First-principles data

Q: What does PBEsol give for the P2 Pd8 Sb1 (100) surface (C2/m) (3.5-Å-thick slab)?
A: The theoretical band gap is 0.00 eV.

Task: estimate the HSEsol result for the neutral point defect Va$_{\mathrm{Hf}}$ in Al3 Hf2 Ru1 (R$\bar{3}$m) (supercell size: 24 atoms).
Answer: N(E) within ~0.4 eV of E$_F$ 0.496 states/eV per atom

Task: estimate the HSE06 result for the neutral point defect O$_{\mathrm{i}}$ in Ca3 O6 Ta1 (R$\bar{3}$) (supercell size: 40 atoms).
Answer: N(E) within ~0.4 eV of E$_F$ 0.390 states/eV per atom

Task: estimate the r2SCAN result for Ca1 O6 Sn1 Te1 (P312).
Answer: atomic volume 13.4 Å3/atom

Q: What does PBEsol give for ordered Ge$_{0.75}$Si$_{0.25}$ (P2$_1$/m)?
A: The atomic volume is 22.0 Å3/atom.

Task: estimate the r2SCAN result for Zr4Ag3Pd5Sn4 (P-43m).
Answer: calculated density 9.524 g/cc, average nearest-neighbor distance 2.865 Å, unit-cell edge length a 6.661 Å, average distance d$_{avg}$ from Pd to the 8 nearest atoms 2.878 Å and average distance d$_{avg}$ from Ag to the 8 nearest atoms 2.896 Å

Q: What does HSE06 give for LaMo23Ir8 (I-4m2) (remark: doubtful: the cell's symmetry or starting geometry may have kept it from a lower structure)?
A: The N(E) within ~0.4 eV of E$_F$ is 0.893 states/eV per atom.

Task: estimate the HSE06 result for a slab cut parallel to the (101) plane of Au2 Ca2 La1 (about 8 Å thick, orientation given in the ordered crystal's axes, with magnesium in place of the outermost calcium).
Answer: workfunction 3.08 eV

Q: What does CHGNet 0.3.0 (machine-learned potential) give for Au1 Ca2 Pt1 (Amm2)?
A: The atomic volume is 24.6 Å3/atom.

Task: estimate the PBEsol+DMFT result for the neutral point defect Va$_{\mathrm{Sn}}$ in Cr1 O2 Sn1 (R$\bar{3}$m) (supercell size: 28 atoms).
Answer: largest paramagnetic-state d-shell local moment at long times 2.945 Bohr magnetons and largest instantaneous d-shell moment m$_{inst}$ 3.084 Bohr magnetons

Q: What does optB88-vdW give for a two-dimensional (2D) nanosheet of I3 Ru1 (R$\bar{3}$) (1L)?
A: The ΔH$_f$ is -0.32 eV per atom.

Q: What does HSE06 give for the neutral point defect Va$_{\mathrm{B}}$ (site 2 of 3) in B4 Mo1 Nb1 Ta2 (Amm2) (supercell size: 24 atoms)?
A: The N(E) within ~0.4 eV of E$_F$ is 0.186 states/eV per atom.

Q: What does PBEsol give for the point defect Sb$_{\mathrm{Si}}$ (site 2 of 4) in Ge3 Si2 Sn2 (Cm) (1 out of 12) (remark: doubtful)?
A: The substitution energy is 0.47 eV.

Task: estimate the MS0 result for Hf substituting for Ta (site 2 of 2) in LaLuTa2O8 (P2) (1 in 4).
Answer: total spin moment per cell 1 Bohr magnetons and maximum atom-resolved spin moment 0.369 Bohr magnetons

Task: estimate the HSE06 result for Ge8 Si3 Sn1 (P1).
Answer: theoretical largest eigenvalue gap in the neighborhood of the Fermi level 0.704 eV and theoretical HOMO-LUMO gap 0.704 eV

Q: What does Stillinger-Weber (force field) give for S1 Se4 Te1 Zn6 (C222)?
A: The transverse acoustic velocity v$_T$ in polycrystalline form is 2.456 km/s and the elastic Debye temperature θ$_D$ is 286.3 K.

Q: What does r2SCAN give for the point defect Mo$_{\mathrm{Nb}}$ (site 1 of 2) in As1 B2 Nb4 Sn1 (P$\bar{6}$m2) (1 out of 16)?
A: The N(E) within ~0.4 eV of E$_F$ is 0.339 states/eV per atom.

Task: estimate the r2SCAN result for Ge2 Mo3 Si4 (I4/mmm).
Answer: unit-cell edge length a 3.241 Å and cell length c 23.84 Å

Q: What does PBEsol give for GaAl4As3Sb2 (I-4m2)?
A: The theoretical largest eigenvalue gap in the neighborhood of the Fermi level is 0.792 eV and the theoretical HOMO-LUMO gap is 0.792 eV.

Task: estimate the HSE06 result for the Ag1 F4 La1 (101) surface (P4/mmm) (6.6-Å-thick slab).
Answer: theoretical minimum direct band gap 4.935 eV

Task: estimate the r2SCAN result for the Al1 N1 Zr6 (11$\bar{2}$0) surface (R$\bar{3}$) (4.2-Å-thick slab).
Answer: workfunction 3.48 eV

Q: What does PBEsol give for O substituting for B (site 1 of 3) in YB4 (P4/mbm) (1 in 32)?
A: The substitution energy is 1.19 eV.

Task: estimate the PBEsol result for a slab cut parallel to the (010) plane of ordered Mg$_{0.5}$Hg$_{0.5}$S (approximately 9 Å thick, indexed in the unit cell of the ordered structure).
Answer: theoretical minimum direct band gap 1.450 eV

Q: What does PBEsol give for the (10-10) surface of LiYbCu2P2 (P-3m1) (13.6 Å film)?
A: The N(E) within ~0.2 eV of E$_F$ is 1.103 states/eV per atom.